Simulation summary

| Compound | Symmetry | Functional | Result | experimental value |
|---|---|---|---|---|
| AsOsSe | P21/c | r2SCAN | mean atomic volume 17.8 Å³/atom | - |
| YSc3O6 | Ia-3 | HSE06 | calculated band-gap energy 5.41 eV | - |
| magnesium indium sulfide | R-3m | rev-vdW-DF2 | density 3.78 g/cc; signed distance to the hull of all other phases (positive above) 21 meV atom⁻¹ | MgIn2S4 (spinel, Fd-3m): density = 4.132 g/cm³ (X-ray density) |
| RuTcV2 (1 1 0) | Fm-3m | r2SCAN | workfunction 4.76 eV | - |
| CsFeMo2O8 | P-3m1 | r²SCAN+U | formation energy from the elements -1.99 eV per atom | - |
| Ni2P2Pr | I4/mmm | r2SCAN | mean atomic volume 15.0 Å³/atom | - |
| Be2Nb5Sb (0 0 1) | I4/mcm | RPBE | RPBE adsorption energy of H -0.94 eV; DFT-RPBE OH adsorption energy -1.95 eV; relative adsorption energy Ead(H) − Ead(OH) at the RPBE level 1.01 eV | - |
| Ag2Ga2SeS3 | C2 | r2SCAN | hydrogenic donor ionization energy ED 26.0 meV; hydrogenic donor radius 29.2 Å; effective static dielectric constant seen by a point charge 9.5 | - |